Simulation summary

formula & system & method & remark & result \\
\hline
alpha-gallium mononitride & (H$_\text{i}$–P$_\text{N}$) defect complex, charge +1, Cs symmetry, atom: the defect's H, with 1 N and 1 Ga as neighbours & r²SCAN & the structure may be metastable in r2SCAN & on-site force constant along the stiffest axis (all other atoms fixed) 37.9 eV/Å²; on-site IFC (intermediate axis, other atoms fixed) 4.26 eV/Å²; on-site IFC (softest axis, other atoms fixed) 1.42 eV/Å²; H − D isotopic difference in harmonic zero-point vibrational energy (ZPVE) 86 meV \\
(20$\bar{2}$3)[1$\bar{2}$10] symmetrical tilt boundary in hexagonal close-packed hafnium & - & r²SCAN & this method missed its lab check & grain boundary energy (γ$_{gb}$) 0.799 J m⁻²; interface excess volume per area 0.09 angstrom \\
a shorted capacitor of polar (Pca21) Hf0.5Zr0.5O2 (001) between Mo(110) electrodes & 8 cation planes thick, ordered alloy, bcc Mo strained to fit the film, abrupt single-domain model, polarization counted from cubic fluorite, with 1/6 O removed for each outermost cation at its top interface & r2SCAN+rVV10 & not checked against measurements; such voltages were far off in lab checks, mostly with the wrong sign & built-in voltage V$_{bi}$ (top minus bottom electron barrier, D = 0) 0.06 V \\
initially bare Si(100), with buckled dimers (p(2×2)), after adsorbing 10.2 H per nm² & reaction 1/2 H2(g) → H(surface), 1.18 nm² cell & r2SCAN+rVV10 & this method missed its lab check on metals; a rebuilt layer, which a real surface needn't reach & average ΔE of reaction over the coverage range from zero to the present coverage -0.76 eV; mean reaction energy between 8.5 nm⁻² and this coverage -0.15 eV \\